Calculated properties

formula	symmetry	system	functional	remark	result
single W adatom on one layer of pseudomorphic Rh on Ru(0001)	-	-	RPBE	not checked against measurements; the added element's arrangement is assumed	lowest hopping diffusion barrier 0.543 eV
bare a-InGaZnO<sub>4</sub>	-	surface O atom (bonded to Ga, Zn and In, and to Ti of the adsorbate; 1.7 Å below the adsorbate-free surface's top heavy atom) beside intact adsorbed TiCl4, surface concentration Γ = 0.86 nm⁻²	r2SCAN on r2SCAN+rVV10 geometries	one small patch, and a learned potential made the glass	net Bader charge of the oxygen atom in the ground state -1.29 e; Bader charge on core-ionised O, counting the hole's positive charge -0.82 e
Pca2_1 Hf<sub>0.5</sub>Zr<sub>0.5</sub>O<sub>2</sub> (111) slab in vacuum (2 cation layers)	-	both faces modified, each with 4 × (2 F replacing one O) per 45 Å² cell, Hf and Zr occupying alternate planes, polar along c	LDA on r2SCAN+rVV10 geometries	not checked against measurements; includes the effect of the field from its faces' net charge; it may have no barrier to the lower form; only metastable	surface excess energy per unit area, averaged over the top and bottom surfaces and referenced to the crystal and free HF and H<sub>2</sub>O at 0 K -0.900 J m-2; energy measured from bulk monoclinic (P21/c) and reservoirs of free HF and H<sub>2</sub>O at 0 K -593.8 meV per cation; oxygen-to-fluorine substitution energy of the bare film per O replaced by 2 F (reactant HF, byproduct H<sub>2</sub>O, negative if favorable) -1.681 eV
gas-phase dissociation MoCl2(NCMe)2 → MoCl(NCMe)2 + Cl	-	NCMe: acetonitrile	r2SCAN-D4//ωB97X-D3(BJ)	not checked against measurements	bond cleavage energy at 0 K 4.55 eV
S interstitial at the asymmetric Σ75 (3 -4 0)/(2 -11 10) grain boundary in bcc Mo (52.2°)	-	site ranked 31 of 93 by stability with a machine-learned interatomic potential (1 = most stable), 0.67 solute atoms/nm²	LAK + Landauer transport	the same calculation in r2SCAN missed its lab check on pure metals' clean boundaries; the solute changed the boundary's structure	additional specific resistance due to the solute 0.108 fΩ m²; Sharvin-corrected specific resistance 1.11 fΩ m²; average electron reflection coefficient, incident from the (3 -4 0) grain 56.1 %; average electron reflection coefficient, incident from the (2 -11 10) grain 55.4 %; areal Landauer conductance 0.5032 ×10¹⁵ S/m²
4H-SiC	#186	Gd<sub>C</sub>, Wyckoff 2a site with 4 Si neighbours, mean distance 1.89 Å, chemical potentials set to the elemental phases	HSE	the guest's 4f shell is frozen; not checked against measurements	defect formation energy with E<sub>F</sub> halfway between the VBM and CBM 9.66 eV; lowest-formation-energy charge state at midgap 2 e; E<sub>form</sub> at the VBM (q = +4) 4.76 eV; E<sub>form</sub> at the VBM (q = +3) 5.29 eV; E<sub>form</sub> at the VBM (q = +2) 6.52 eV; E<sub>form</sub> at the VBM (q = +1) 8.43 eV
SrSnP	#129	structure optimized with r2SCAN	LAK	without dispersion, so weakly bound layers or chains may lie too far apart	mean Fermi velocity v<sub>F</sub> 9.27 ×10⁵ m/s
α-quartz SiO<sub>2</sub>	#154	F<sub>i</sub>–Sn<sub>Si</sub> complex, charge 0, spin 1/2, about C1 symmetry, nucleus: Sn with 4 O at 1.90 to 2.07 Å and 1 F at 2.02 Å, part of the defect, 2.07 Å from the atom with the most spin	DD-PBE0 on HSE06 geometries	HSE06, which gave the structure, may spread the hole too far	spin-up minus spin-down electron count in the atom's Voronoi cell -0.011 electrons
amorphous HfO2 with 6.7 OH per nm²	-	full inhibitor layer of butylamine (bound by BuNH2 + OH* → C4H10N* + H2O), 1.19 nm² cell, 4.2 molecules per nm²	HSE06-D3(BJ)//r2SCAN+rVV10	r2SCAN+rVV10 missed its lab check on layers' densities and losses; one patch of a glass that a learned potential made; the full layer is unfavourable at 200 °C and 100 Pa	mean reaction energy, ΔE<sub>rxn</sub>, per molecule 0.26 eV; energy change on re-adsorption of the most loosely bound inhibitor molecule 0.30 eV
gas-phase reaction In(OEt)3 → InH(OEt)2 + MeCHO	-	-	CCSD(T)//PBE0-D3(BJ)	not checked against measurements	ΔH‡_298K for a single step 130.8 kJ mol⁻¹
aqueous reaction HF + H16Si10 (SMILES [SiH2]1[SiH]2[SiH2][SiH]3[SiH2][SiH]1[SiH2][SiH]([SiH2]2)[SiH2]3) → H17FSi10 (SMILES F[SiH]1[SiH2][SiH]2[SiH2][SiH]([SiH3])[SiH2][SiH]([SiH2]1)[SiH2]2)	-	purely implicit solvation in pure water, undissociated molecules at 1 M	r2SCAN-D4/SMD//B3LYP-D4	checked against only a few measurements; the continuum hydrates HF too weakly	ΔG<sub>rxn</sub> at 25 °C -51.8 kJ mol⁻¹
wurtzite ZnO(0001) film sandwiched between Ta-terminated TaN(111) electrodes under short-circuit conditions	-	8 cation layers thick, rock-salt TaN strained to match the film, single domain	PBEsol on r2SCAN+rVV10 geometries	not checked against measurements; an interface reacted; sensitive to the k-mesh; carriers spilled into the film in r2SCAN+rVV10, so barriers and fields reflect a pinned band edge, not the interface	normal component of the electric field within the film (negative if directed against the polarisation) -0.1 MV/cm